{"formula": "3 ML film of MoS2 with layer sequence (AbA)(BcB)(CaC)", "case": "sites lettered from the bottom, anions in capitals", "xc": "r2SCAN+rVV10", "remark": "not checked against measurements", "atom-averaged electrostatic potential of layer 2 minus that of layer 1 (counting from the bottom) [mV]": -46.9, "transferred electron density Δn from layer 1 (lower) to layer 2 (upper) [×10¹² cm⁻²]": 1.67, "atom-averaged electrostatic potential of layer 3 minus that of layer 2 (counting from the bottom) [mV]": -61.9, "transferred electron density Δn from layer 2 (lower) to layer 3 (upper) [×10¹² cm⁻²]": 1.78}
{"formula": "5-layer stack of BN in Ab Bc Cb Bc Cb stacking", "case": "sites lettered from the bottom, anions in capitals", "xc": "rev-vdW-DF2 with spin-orbit coupling", "remark": "not checked against measurements", "atom-averaged electrostatic potential of layer 2 minus that of layer 1 (counting from the bottom) [mV]": 161.0, "atom-averaged electrostatic potential of layer 3 minus that of layer 2 (counting from the bottom) [mV]": 6.1, "atom-averaged electrostatic potential of layer 4 minus that of layer 3 (counting from the bottom) [mV]": -1.4, "atom-averaged electrostatic potential of layer 5 minus that of layer 4 (counting from the bottom) [mV]": -28.6}
{"formula": "3L-WS2 with the stacking sequence AbA CaC AcA", "case": "sites lettered from the bottom, anions in capitals", "xc": "rev-vdW-DF2 with spin-orbit coupling", "remark": "not checked against measurements", "atom-averaged electrostatic potential of layer 2 minus that of layer 1 (counting from the bottom) [mV]": 67.6, "atom-averaged electrostatic potential of layer 3 minus that of layer 2 (counting from the bottom) [mV]": -8.2}
{"formula": "4-layer stack of InSe in AbbA CaaC AbbA BccB stacking", "case": "sites lettered from the bottom, anions in capitals", "xc": "r2SCAN+rVV10", "remark": "not checked against measurements", "atom-averaged electrostatic potential of layer 2 minus that of layer 1 (counting from the bottom) [mV]": 15.8, "transferred electron density Δn from layer 1 (lower) to layer 2 (upper) [×10¹² cm⁻²]": -0.45, "atom-averaged electrostatic potential of layer 3 minus that of layer 2 (counting from the bottom) [mV]": -1.4, "transferred electron density Δn from layer 2 (lower) to layer 3 (upper) [×10¹² cm⁻²]": 0.32, "atom-averaged electrostatic potential of layer 4 minus that of layer 3 (counting from the bottom) [mV]": -14.9, "transferred electron density Δn from layer 3 (lower) to layer 4 (upper) [×10¹² cm⁻²]": 0.42}